crystal  system  functional  remark  ¹⁷O C_Q [MHz]  η<sub>Q</sub>
InGaZnO<sub>4</sub> with an amorphous structure  O atom (bonded to 1 In, 1 Ga and 2 Zn; 3.50 Å from the defect) at an O vacancy holding two H (charge +2; as one H on metal and a hydroxyl; the missing O was bonded to 2 In, 1 Ga and 1 Zn; nearest metals Ga at 2.0 Å, In at 2.2 Å, Zn at 2.5 Å, In at 2.5 Å and Zn at 3.2 Å)  r2SCAN  such values missed their lab check; a learned potential made the glass  1.47  0.81